## hexagonal CaPt2In in P6_3/mmc, hexagonal
r2SCAN results
hyperbolic window width: 0.00 eV
avg. Im ε_inter for λ from 800 to 2500 nm: 39